Simulation summary

Al2Ga3BP6 (space group Pmm2, orthorhombic) was studied in vdW-DF2, where its formation enthalpy equals -0.4 eV per atom.
Within optB88-vdW, TiNbSi (space group P4/nmm, tetragonal) is found to have a V/N of 17 Å³ per atom.
Cs3AuC4N4 (space group R3c, rhombohedral) was studied in DFT (PBEsol), where its m_e* equals 3.07 m_e.
Within r²SCAN+D3(BJ), In3GaSe2S2 (space group R3m) (+3% uniaxial strain along [11-20], other dimensions held) (remark: without LO-TO splitting) is found to have a maximum zone-center phonon frequency (no LO-TO splitting) of 282 cm⁻¹.
La3Al2 (space group Immm, orthorhombic) was studied in DFT (PBEsol) (remark: without LO-TO splitting), where its maximum zone-center phonon frequency (no LO-TO splitting) equals 308 cm⁻¹.
Within DFT (PBEsol), zinc-blende AlP (space group F-43m) (+1.2% uniaxial strain along [111]) (remark: without LO-TO splitting) is found to have a maximum zone-center phonon frequency (no LO-TO splitting) of 432 cm⁻¹. When unstrained AlP (F-43m) is measured, the zone-centre TO phonon is 54.6 meV, or 440 cm⁻¹ (300 K).
Within PET-MAD-S 1.6 (machine-learned potential), FrNa4Br5 (space group Immm, orthorhombic) is found to have a formation enthalpy of -1.8 eV per atom.
Sc2AlHg (space group Fm-3m, cubic) (same cell size and shape as Sc2AlIn) was studied in HSE06 hybrid DFT, where its DOS near E_F (about ±0.2 eV) equals 0.542 states/eV per atom and its average Fermi velocity equals 4.331 10⁵ m/s.
Within HSE06 hybrid DFT, BiMoN3 (space group Cmcm) (remark: doubtful: two programs disagree under PBEsol) is found to have a formation enthalpy of 0.3 eV per atom.
Ti3SO5 (space group P31m) was studied in rVV10, where its V/N equals 14 Å³ per atom.
Ta2V2CN3 (space group Pmm2, orthorhombic) was studied in DFT (PBEsol), where its calculated energy band gap equals 0.0 eV.
Within HISS, MgPt2Zn3 (space group P6/mmm) (remark: without LO-TO splitting) is found to have a maximum zone-center phonon frequency (no LO-TO splitting) of 289 cm⁻¹.